{"compound": "Cu(100) with one in four surface atoms substituted by Ni", "method": "r2SCAN+rVV10", "remark": "the added element's arrangement is assumed", "εd − EF of surface-layer Cu [eV]": -2.42, "εd − EF of surface-layer Ni [eV]": -1.01}